According to DFT (r2SCAN), NiSi$_2$ [Fm$\bar{3}$m, cubic] (C1 fluorite lattice, fully relaxed shear along [100] on the (001) plane) has a modulus of rigidity at low strain of 102 GPa. According to r2SCAN+rVV10, MoS2 [P63/mmc] (2H polytype, in shear on (10-10) along [-12-10], other stresses relaxed) has a modulus of rigidity at low strain of 86 GPa. According to DFT (r2SCAN), CoAl [Pm-3m] (in shear on (001) along [100], other stresses relaxed) has a modulus of rigidity at low strain of 165 GPa. According to DFT (r2SCAN), CdS [P6$_3$mc, hexagonal] (wurtzite-type, sheared along [1$\bar{1}$00] on (0001) with the remaining stresses relaxed to zero) has a modulus of rigidity at low strain of 14.9 GPa. At the DFT (r2SCAN) level, Ru [Fm$\bar{3}$m, cubic] (under (111)[$\bar{1}$$\bar{1}$2] shear, all other stress components relaxed) shows a modulus of rigidity at low strain of 153 GPa.